Calculated properties

Compound & Symmetry & Functional & Result \\
\hline
CaTaRh2 & P4/mmm & DFT (r2SCAN) & imaginary part of the interband dielectric function at 3 eV 14; imaginary part of the interband dielectric function at 5 eV 13 \\
Br₂HgI₂In₄ & C2/m, monoclinic & r2SCAN+rVV10 shifted to the HSE06 gap & n(0) 3.29; high-frequency dielectric constant 10.8; RI at 589 nm 3.29; optical anisotropy Δn in the long-wavelength limit 0.758; Δn at 589 nm 0.658; photon energy at which the direct absorption coefficient reaches 1 μm⁻¹ 1.01 eV \\
Sr2PH & P21/c & DFT (r2SCAN) & average volume per atom 24.9 Å3/atom \\
Mo₂O₉Sr₃Ti & C2, monoclinic & r2SCAN+U & 3d orbital population per Ti atom (occupied states) 2.0; occupied Ti 3d band center relative to the valence band maximum -4.93 eV; 4d orbital population per Mo atom (occupied states) 3.8; occupied Mo 4d band center relative to the valence band maximum -4.40 eV; 2p orbital population per O atom (occupied states) 5.1; occupied O 2p band center relative to the valence band maximum -4.16 eV \\
C₂GaSnV₄ & P6̄m2, hexagonal & DFT (r2SCAN) & calculated electronic band gap 0.00 eV \\
BiIn₆La & Cmmm, orthorhombic & DFT (r2SCAN) & average volume per atom 28.0 Å3/atom \\
MnRhZn₂ & Fm3̄m, cubic & DFT (r2SCAN) & bulk modulus K 146 GPa \\
Au₂Ir₃La₆ & C2/m, monoclinic & DFT (r2SCAN) & N(EF) 0.53 per eV per atom \\
C₁₀H₂₀CaN₂O₈S₂ & P1̄, triclinic & r2SCAN+rVV10 & shortest N–H bond length 1.02 angstrom; shortest C–H bond length 1.09 angstrom; shortest C–O bond length 1.25 angstrom; shortest O–S bond length 1.46 angstrom; shortest Ca–O bond length 2.27 angstrom \\
CsCuF₆Rh & Imma, orthorhombic & r2SCAN+U & energy above the ground-state hull 0.0 meV/atom; calculated density 4.85 g cm⁻³ \\
Ir₄MgY & F4̄3m, cubic & DFT (r2SCAN) & calculated electronic band gap Eg with SOC included 0.00 eV \\
GaGe₂NaO₆ & C2/c, monoclinic & DFT (r2SCAN) & bulk modulus K 99 GPa \\